the reaction Al(N(CH3)2)2(CH3)* → Al(N(CH3)2)2* + CH3* on Al-terminated Al3Ta(110) was studied in r2SCAN+rVV10//rev-vdW-DF2 (remark: this method puts whole depositions too far uphill), where its energy change of the surface reaction, each species adsorbed on its own equals 0.76 eV.